DFT results

HSE06 run on magnesite (magnesium carbonate) in R-3c, no. 167, -1.5% [1-100] uniaxial strain finished: calculated E_g = 7.09 eV
rSCAN run on tetragonal Li2Mg2AsP in P-4m2, no. 115, periodic 1/1 multilayer finished: calculated E_g = 1.67 eV
HSE06 run on hexagonal PbAt2 in P6_3mc, no. 186 finished: calculated E_g = 2.11 eV
HSE12s run on GaBP2 in P3m1, +3% biaxial strain in the (0001) plane, other dimensions held finished: calculated E_g = 0.99 eV
r2SCAN run on monoclinic Ga3SiCN3 in Pm, no. 6 finished: calculated E_g = 3.04 eV
r2SCAN run on AgCuAl6 in Fm-3m finished: calculated E_g = 0.00 eV
optB86b-vdW run on monoclinic Ag3HfF7 in Cm, no. 8 finished: calculated E_g = 1.56 eV
HSE06 run on ThSi2-type YSi2 in I41/amd, +0.5% biaxial strain in the (001) plane finished: calculated E_g = 0.00 eV; vs expt.: unstrained YSi2 (phase not stated): band gap = 0 eV (metallic, no gap)